Simulation summary

compound & system & method & remark & result \\
\hline
Hacac(ads) on Cu(111) & Hacac: acetylacetone (enol) & rev-vdW-DF2 & - & longest intra-adsorbate C-C bond length 1.50 Å; largest C-O bond length inside the adsorbate 1.32 Å \\
hydroxylated monoclinic HfO₂(-111) surface (2.3 terminal OH/nm², 2.3 bridging OH/nm²) & surface Hf atom (bonded to 6 O, and to Cl of the adsorbate; 1.7 Å below the adsorbate-free surface's top heavy atom; one of 2 alike) beside the adsorbed product of the step O-H* + HfCl4 → O-HfCl3* + HCl, coverage 0.76 per nm² & r2SCAN ΔSCF on r2SCAN+rVV10 geometries & its lab check passed, but had no case like this; the product may have lower forms; less sure for a transition metal in a compound & hafnium 4f7/2 core-electron binding energy shift (ΔCEBE) from the same level in the substrate 0.14 eV; initial-state term of ΔE_B(Hf 4f7/2) relative to the substrate line 0.12 eV; final-state component of the Hf 4f7/2 CLS (referenced to the substrate line) 0.02 eV \\